trigonal TaNbSi2C4 in P3m1, under biaxial strain of -4.5% in the (10-10) plane | HSE06 | mean atomic volume 11.4 Å^3/atom
cubic Ba3ZnO in Pm-3m | HSE06 | lowest zone-center optical phonon frequency (negative if imaginary) 32.84 cm⁻¹
tetragonal Be2SnSiP4 in I-4 | PBEsol | directional harmonic mean hole mass ⟨1/mh*⟩⁻¹ 0.258 m_0 | Voigt–Reuss–Hill shear modulus 58.62 GPa | E_VRH 143.7 GPa | elastic tensor component C11 145.2 GPa | elastic tensor component C12 58.43 GPa
tetragonal Sc3Ru2Al in P4/mmm | PET-OMAD-S (machine-learned potential) | elastic tensor component C44 54.20 GPa | Poisson's ratio (Hill) 0.282 | polycrystalline longitudinal elastic wave velocity vl 5.661 km/s | speed of sound (shear waves, polycrystal) 3.119 km/s | Debye temperature ΘD from the average sound velocity 403.1 K
hexagonal KBrF2 in P6_3/mmc | PBE0-1/3+SOC (remark: without LO-TO splitting) | ω_max(Γ) 526 cm⁻¹
FeCo4Ga3 in P4/mmm | PBEsol | a-axis length 2.836 angstrom | length of lattice vector c 11.31 angstrom | theoretical density 9.140 g/cm^3 | nearest-neighbor distance averaged over all atoms 2.446 angstrom
orthorhombic ordered Mg0.8Zn0.2O in Immm, under biaxial strain of -1% in the (010) plane | PET-OMat-S (machine-learned potential) | mean atomic volume 9.6 Å^3/atom
tetragonal titanium orthosilicate (TiSiO4) in I-4, (001) in-plane biaxial strain of +3%, no out-of-plane cell relaxation | HSE12s | calculated Eg (direct) 6.033 eV
monoclinic KTlAg4Nb2S8 in Pm | PBEsol | avg. NN distance at the Ag site (4 neighbors) 2.502 angstrom
tetragonal ZrAgGa2 in P4/mmm | SOGGA (remark: without LO-TO splitting) | ω_max(Γ) 232 cm⁻¹
hexagonal TaNb2N3 in P-62c | PET-OMat-S (machine-learned potential) | mean atomic volume 11.7 Å^3/atom
tetragonal MgScZr2 in P4mm | MS0 | ΔEf -0.01 eV per atom
cubic TiNiCoAl in F-43m, pressure: 8 GPa | r2SCAN (remark: without LO-TO splitting) | ω_max(Γ) 364 cm⁻¹
Pb7SnTe8 in P4/mmm | r²SCAN0 (remark: doubtful: the k-mesh, or the interpolation on it, may be too coarse) | calculated VBM–CBM gap 1.59 eV
tetragonal Rb2HfCl4Br2 in I4/m | r2SCAN | ΔEf -2.20 eV per atom
tetragonal Mg2TaPt3 in P4/mmm | optB86b-vdW | near-Fermi-level density of states (DOS, window half-width ≈ 0.2 eV) 0.422 states/eV per atom
rhombohedral ordered In0.8Al0.2As in R3m | LDA (remark: doubtful: it includes the strain energy of another functional's geometry) | ΔEf -0.23 eV per atom
cubic Mg2AlNbO6 in Fm-3m | GW (G0W0@HSE06) | calculated VBM–CBM gap 3.72 eV
AuGeAs2 in C2/m, +1.5% biaxial strain in the (010) plane, other dimensions held | PBEsol (remark: without LO-TO splitting) | ω_max(Γ) 228 cm⁻¹
orthorhombic ordered Si0.5Ge0.125Sn0.375 in Cmm2, under biaxial strain of +4.5% in the (001) plane | TPSS | near-Fermi-level density of states (DOS, window half-width ≈ 0.2 eV) 0.044 states/eV per atom
rutile vanadium(IV) oxide in P4_2/mnm, -1% strain applied along the [110] axis | BEEF-vdW | magnetization M 0.33 Bohr magnetons per atom
beta-selenium(IV) oxide, under biaxial strain of +0.8% in the (001) plane | HSE06+D3(BJ) | calculated Eg (direct) 5.523 eV | ΔE vs. the undeformed cell 0.541 meV/atom | average in-plane stress (tensile positive) 0.768 GPa
monoclinic cobalt diarsenide, -1% strain applied along the [010] axis | PBEsol | ΔE vs. the undeformed cell 1.587 meV/atom | uniaxial stress (tension positive) -3.410 GPa
cubic Cs2NaAsCl6 in Fm-3m | PET-MAD-S 1.6 (machine-learned potential) | mean atomic volume 29.1 Å^3/atom